First-principles data

Compound; Space group; Case; Method; Calculated VBM–CBM gap [eV]
LiHTe; Pmc21; -; HSE06 hybrid DFT; 2.81
molybdenum cobalt germanide (MoCoGe); Pnma, no. 62; (001) face, 10.4 Å thick layer; HSE06 hybrid DFT; 0.00
L10 AuCu; P4/mmm; (101) surface, 11.1 Å film; HSE06 hybrid DFT; 0.00
platinum copper antimonide (Pt6Cu5Sb); -; film, in (001) orientation,, approximately 12 Å thick, indexed in the ordered unit cell, with Ni on the outermost Cu sites; DFT (PBEsol); 0.00
InAl3P2Sb2; C2, no. 5; -; HSE06 hybrid DFT; 1.77
copper silicide (Cu8Si); I4/mmm, no. 139; -; HSE12; 0.00
Li3Hg2In3SeS7; P1; -; r2SCAN meta-GGA; 1.72
SrPb2Te2Se; C2/m, no. 12; -; HSE06 hybrid DFT; 1.75